Simulation summary

Formula	Space group	Theory	Theoretical least direct gap [eV]	lab value
weberite-type Ba2U2O7	-	HSE06	3.63	-
rock-salt SrO	Fm-3m, no. 225	r²SCAN+rVV10	3.82	smallest direct gap 5.79 eV (NaCl type, single crystal, 2 K, direct gap at X point)